DFT results

## CdZn2Te3 in Imm2, (010) surface, 13.2 Å film
PBEsol results
surface energy: 0.3 J/m²

## Nb5Mo in P4/mmm
r2SCAN results
density of states within about 0.4 eV of the Fermi level: 1.164 states/eV per atom

## KGeF3 in P21/m, (010) surface, 11.2 Å film
SOGGA results
remark: doubtful: it includes the strain energy of another functional's geometry
surface energy: 0.2 J/m²

## MgZn2S3 in Cmc21, (100) surface, 17.4 Å film
HSE06 results
calculated smallest direct gap: 3.928 eV

## FrOsF6 in R-3, (11-20) surface, 8.1 Å film
r2SCAN results
ionization potential: 7.3 eV

## Cu6InSn in P-6m2
HSE06 results
density of states within about 0.4 eV of the Fermi level: 0.209 states/eV per atom

## Zr3Ti3Sn2Si in P-62m
vdW-DF3-opt1 results
energy of formation: -0.7 eV per atom

## Ga2Al4As3Sb3 in P3m1, neutral Ga-on-As antisite (GaAs) (next to 1 Al and 3 Ga), 48-atom cell
LDA results
remark: doubtful: the moment doesn't fit the electron count, so bands are partly filled on this k-mesh
calculated gap between filled and empty levels: 0.000 eV

## V4Cr3Ru in Pmmm
AM05 results
remark: doubtful: it includes the strain energy of another functional's geometry
energy of formation: -0.2 eV per atom

## SrAu2SiSe4 in I222, (010) surface, 15.4 Å film
r2SCAN results
surface energy: 0.4 J/m²

## cubic CrN, substitutional Ti on the Cr site (TiCr), 1 in 16
PBEsol results
remark: not the ground state
density of states within about 0.4 eV of the Fermi level: 0.948 states/eV per atom
spin polarisation near the Fermi level: 46.49 %
largest spin moment on one atom: 1.804 μB

## Pt2Si in P-62m, Cr substituting for Si (site 1 of 2), 11.1% Cr
PBEsol+DMFT results
largest lasting moment of a d shell in the paramagnet: 3.047 μB
largest instantaneous moment of a d shell: 3.388 μB

## Sc3O in P63/mcm, neutral missing Sc atom (VSc), 24-atom cell, Sc-rich
r2SCAN results
defect formation energy: 2.3 eV

## MgLaPtGe2 in I-4m2, neutral La-on-Mg antisite (LaMg), 25-atom cell
AM05 results
density of states within about 0.4 eV of the Fermi level: 0.294 states/eV per atom

## Ta3Ge2 in P4/mbm, (100) surface, 6.8 Å film
HSE06 results
work function: 4.5 eV

## LaYAlGa in I-4m2
HSE06 results
remark: doubtful: it includes the strain energy of another functional's geometry
energy of mixing from LaYAl2 and LaYGa2 in the Fm-3m structure: 7.677 meV/atom

## Nb6Mo5Rh in C2/m, neutral missing Mo atom (VMo) (site 3 of 3), 24-atom cell
HSE06 results
density of states within about 0.4 eV of the Fermi level: 0.536 states/eV per atom

## D03 Cu3Al, substitutional Cr on the Cu site (CrCu) (next to 4 Al and 4 Cu), 1 in 24
PBEsol results
remark: doubtful
net spin moment of the cell: 2.707 μB

## Pb4AsI5 in C2/m
HSE06 results
calculated band gap: 1.3 eV

## AlSb in F-43m, Li substituting for Al, 1 in 27
r2SCAN results
remark: doubtful: the moment doesn't fit the electron count, so bands are partly filled on this k-mesh
net spin moment of the cell: 1.25 μB
largest spin moment on one atom: 0.099 μB

## Rb4SiO4 in P-1
MACE-MPA-0 (machine-learned potential) results
energy of formation: -2.1 eV per atom

## RuPd3Si4 in Pm
vdW-DF-cx results
volume: 14 Å³ per atom

## CaMg2CdTe2Se2 in I4/mmm
PBEsol results
volume: 25 Å³ per atom

## Al5P2As3 in C2, (100) surface, 17.7 Å film
r2SCAN+D4 results
electron affinity: 4.5 eV

## Mg2MoPd9 in P4/mmm
r2SCAN results
lattice constant a: 3.904 Å
lattice constant c: 11.87 Å

## VSn2TaTe8 in P2/m
vdW-DF-cx results
density of states within about 0.4 eV of the Fermi level: 0.573 states/eV per atom
spin polarisation near the Fermi level: 24.51 %
largest spin moment on one atom: 1.500 μB

## Hf2ZrAgN in P2/m, substitutional P on the N site (PN), 1 in 6
HSE06 results
density of states within about 0.4 eV of the Fermi level: 0.372 states/eV per atom

## Co4PdAl5 in P4/mmm, (101) surface, 5.5 Å film
r2SCAN results
calculated band gap: 0.0 eV

## Zr4C3Si in P63/mmc, neutral interstitial C (C(i)), 64-atom cell
r2SCAN results
density of states within about 0.4 eV of the Fermi level: 0.224 states/eV per atom

## SrPdAgGe2 in I-4m2, substitutional Co on the Pd site (CoPd), 1 in 5
SOGGA results
remark: doubtful: it includes the strain energy of another functional's geometry
substitution energy: 1.3 eV

## TiPtSi in P63mc, neutral Ti-on-Si antisite (TiSi), 36-atom cell, from the pure elements
r2SCAN+SOC results
defect formation energy: 2.0 eV

## In5AsP3Sb in P1
PBEsol results
energy of mixing from In5As4Sb and In5P4Sb in the I-4 structure: 1.176 meV/atom